InGaPSb (Pm, no. 6) by LAK -> calculated energy gap 0.00 eV
LuYO₃ (lutetium yttrium oxide) (P3m1, no. 156), (112̄0) facet, d_slab = 5.4 Å by HSE06@PBE -> calculated minimum direct band gap 3.978 eV
NaAgBi₂O₆ (sodium silver bismuth oxide) (R3, no. 146) by PW91 -> Voigt–Reuss–Hill shear modulus 21.31 GPa, Young's modulus (Voigt–Reuss–Hill average) 58.09 GPa, highest zone-center phonon frequency of the computed cell 470.1 1/cm, Hill-averaged Poisson ratio 0.363, aggregate compressional wave velocity V_P 3.778 km/s, transverse sound velocity v_t of the polycrystalline aggregate 1.751 km/s
rhombohedral BiFeO3 (R3c), Mn substituting for Fe, 1 in 6 by revPBE -> net magnetic moment of the simulation cell (spin only) 1 Bohr magnetons, largest local spin magnetic moment μ_spin 3.780 Bohr magnetons